First-principles data

| Formula | Space group | Theory | Remark | Formation energy from the elements [eV atom⁻¹] |
|---|---|---|---|---|
| monoclinic Zn4Ir4MgLi3 | No. 8 | WC | doubtful: it includes the strain energy of another functional's geometry | -0.2 |
| tetragonal InCu4Mg3 | No. 139 | r2SCAN+SOC | - | -0.1 |
| tetragonal BiSnIn | No. 107 | DFT-PBEsol | - | 0.0 |
| tetragonal Pb3SnCs4Br12 | No. 87 | DFT-PBEsol | - | -1.4 |
| CoNi2Sn3 | P-3m1 | r2SCAN+rVV10 | - | 0.1 |
| tetragonal ZnSm2Si | No. 123 | SevenNet-0 (machine-learned potential) | - | -0.5 |
| rhombohedral Sb2S2Se | No. 160 | rev-vdW-DF2 | - | -0.3 |
| rhombohedral SnGe4 | No. 166 | r2SCAN+rVV10 | doubtful: it includes the strain energy of another functional's geometry | 0.1 |
| orthorhombic FeCeGe2 | No. 63 | PET-OMat-S (machine-learned potential) | - | -0.5 |
| tetragonal Pd2ZrSc3 | No. 123 | SOGGA11 | - | -0.6 |
| Ga5N3As2 | R3m | DFT-PBEsol | - | -0.2 |
| PbWS2Se2 | P-3m1 | rev-vdW-DF2 | - | -0.1 |